Calculated properties

Within HSE06, In2Se [Fmm2, orthorhombic] (with the lattice vectors of In2Te) is found to have a theoretical electronic band gap of 0.00 eV.
Ag2Sb2SeS5 [Cm, monoclinic] (6 GPa) was studied in HSE06, where its theoretical electronic band gap equals 0.00 eV.
Zr3TiC2Sn2 [P3m1, trigonal] (+3.6% strain applied along the [11-20] axis) was studied in HSE06, where its theoretical electronic band gap equals 0.00 eV.
Within BEEF-vdW, Na3VSe4 [Immm, orthorhombic] is found to have a theoretical electronic band gap of 0.88 eV.